r2SCAN run on N on O's site in amorphous Ga-Zn oxide (Ga:Zn = 2:1), charge -1, as a nitride ion, with N bonded to Ga at 1.82 Å, Ga at 1.87 Å, Ga at 1.88 Å, Zn at 2.23 Å (remark: a learned potential made the glass) finished: highest harmonic frequency from a partial Hessian of the defect atoms only = 805 cm^-1, AIM charge q(N) of that atom = -1.63 e
HSE06 on r2SCAN geometries run on carborundum (space group No. 186), substitutional Nb on the Si site at the Si-core 30° Shockley partial in the basal plane, 4H polytype, Burgers vector 1/3⟨1-100⟩, line along ⟨11-20⟩, glide plane (0001), core structure: glide set, with its core atoms paired along the line, one defect per 12.3 Å of line (remark: not checked against measurements) finished: lowest-formation-energy charge state in the dislocation core, E_F at midgap = 1 e, equilibrium charge state q in the bulk for E_F = E_VBM + E_g/2 = 1 e, charge transition level ε(+1/0) at the dislocation core, relative to the bulk VBM = 1.72 eV, charge transition level ε(0/-1) at the dislocation core, relative to the bulk VBM = 2.84 eV, Fermi level above the bulk VBM at which the defect in the bulk changes between charge states +1 and 0 = 2.09 eV, Fermi level above the bulk VBM at which the defect in the bulk changes between charge states 0 and -1 = 2.82 eV